compound & symmetry & case & theory & remark & result & experiment \\
\hline
zinc-blende CSi & - & point defect B_Si, net spin 1 μB at charge 0 and 0 μB at charge -1 & r²SCAN & this method missed its lab check & (0/-) level relative to the valence band maximum 0.13 eV; (0/-) level's depth below the conduction band minimum 1.60 eV & CSi (3C, F-43m): defect level above the valence band 350 meV (for B, shallow acceptor, Si site), defect level above the valence band 735 meV (for B, acceptor, cubic site, photoluminescence) \\
near-interface V_Si at SiO2/4H-SiC(11-20) & - & 5.3 Å into the 4H-SiC from interface 1, at a site bonded to 4 C, Fermi level at the VBM of 4H-SiC, against Si & HSE06 & one site in one model; not checked against measurements & E^f (q = -1) 9.44 eV; E^f (q = -2) 11.84 eV; E^f (q = -3) 14.59 eV; E^f (q = -4) 17.89 eV & - \\
ordered Hf0.5Zr0.5O2 & Pc, No. 7 & H_i-Si_Hf pair, polar orthorhombic phase, Hf and Zr in alternate (001) planes, charge 0, spin 1/2, about C1 symmetry, nucleus: Zr with 7 O at 2.09 to 2.31 Å, 3.3 Å from the atom with the most spin & r2SCAN on HSE06 geometries & this charge is never the stable one; the isotropic part lacks core polarization; in a test radical the isotropic part was over 25% off the all-electron value & ⁹¹Zr dipolar hyperfine term T (A∥ = a_iso + 2T) -0.80 MHz & - \\
O3 on the (111) face of fluorinated bixbyite Y2O3 with 9.3 F/nm² & - & coverage 0.52 per nm², intact & r2SCAN+rVV10 & the gap nearly closes, so it's sensitive to the cell and method; one of several forms of this termination & energy cost of deforming the surface to its adsorbed geometry 0.43 eV; E(adsorbate in adsorbed geometry) − E(relaxed free adsorbate) 0.12 eV; interaction term of the adsorption energy, with adsorbate and surface in their deformed geometries -1.45 eV; nonlocal vdW term of the adsorption energy -0.18 eV; ΔZPE of adsorption 0.03 eV; largest harmonic wavenumber of the adsorbed species 1109 cm-1 & - \\
TaCp2N adsorbed on N-terminated ε-TaN(10-11) & - & - & rev-vdW-DF2 & an adsorbate's ring lies on the surface, and has nearly left its metal & sum of net atomic Bader charges over the adsorbate -1.34 e; work function change upon adsorption at one adsorbate per 1.96 nm² -0.52 eV; highest-frequency harmonic mode of the adsorbate 3149 cm-1 & - \\
tetragonal HfO4Si & I41/amd, No. 141 & P_Si-B_Si pair, charge 0 & r²SCAN & such values missed their lab check & initial-state O 1s core-level shift ΔE_B with respect to the perfect crystal for the atom at 4.1 Å from the defect centre -0.05 eV; initial-state O 1s core-level shift ΔE_B with respect to the perfect crystal for the atom at 4.2 Å from the defect centre 0.08 eV & - \\
monoclinic Ga2O3 & - & H_i-Ge_Ga pair, charge 0, on the Ga site with 4 O at 1.84 to 1.87 Å, atom: O with 1 Ge at 1.85 Å and 2 Ga at 1.87 to 2.03 Å, 1.9 Å from the defect & PBEsol ΔSCF on r2SCAN geometries & such values missed their lab check & O 1s BE shift referenced to the same crystallographic site in the pristine host 0.19 eV; O 1s core-level binding energy shift relative to the average over O sites in the perfect crystal 0.30 eV & - \\
ZrO2(-111) (monoclinic, clean surface) & - & O atom (bonded to 2 H, and to Zr of the surface; donating an H bond to O) of intact adsorbed H2O, coverage 0.75 per nm² & PBEsol ΔSCF on r2SCAN+rVV10 geometries & not checked against measurements; at best metastable, as a reacted form is lower & E_B(O 1s) − E_B(O 1s of O bonded to 2 H in gas-phase H2O) -1.74 eV & - \\